| compound | space group | case | theory | calculated width of the largest electronic gap close to E$_{F}$ [eV] | calculated E$_{LUMO}$ − E$_{HOMO}$ [eV] |
|---|---|---|---|---|---|
| BaLaCuS2Se | Cmcm | neutral S interstitial, 36-atom cell | r2SCAN+D3(BJ)-ATM | 1.587 | 1.587 |